Compound	Space group	System	Functional	Remark	Result	experimental value
Pb5Ge6C	Pm, No. 6	on the lattice of Sn5Ge6C	HSE06 hybrid DFT	-	calculated bandgap energy 0.0 eV	-
Zn2La	Fd-3m	on the lattice of Zn2Gd	SCAN	doubtful: the average over energy may be far from the value at the Fermi level itself, and can even change the other way	electronic density of states near the Fermi level (within about 0.2 eV) 0.373 states/eV per atom	-
fcc nickel	-	+0.75% uniaxial strain along [111]	TPSS	-	electronic density of states near the Fermi level (within about 0.2 eV) 1.534 states/eV per atom; average electron speed at the Fermi level 2.939 10⁵ m/s; degree of spin polarisation around EF -78.93 %; maximum site-projected spin moment 0.658 μ_B; E_strain 0.529 meV per atom; stress along the uniaxial loading direction (positive for tension) 2.689 GPa	unstrained Ni (fcc, Fm-3m): ordered moment = 0.6 μB (for Ni, 0 K, neutron diffraction)
Al3InP3Sb	Pmm2, No. 25	-	PET-MAD-S 1.6 (machine-learned potential)	-	Debye temperature (elastic) 363.4 K	-